DFT results

Co2GaAl (space group P4/mmm), (102) surface
functional: r²SCAN
surface energy γ: 2.0 J m-2

Hg2Mo2O7 (space group P-1)
functional: HSE06
E_form: -1.5 eV atom⁻¹

La4CoCu3 (space group No. 6)
functional: r2SCAN+rVV10
net magnetization: 0.0 μB per atom

MnAs2O6 (space group No. 162), (0001) slab
functional: r2SCAN+rVV10
VBM depth below vacuum: 4.9 eV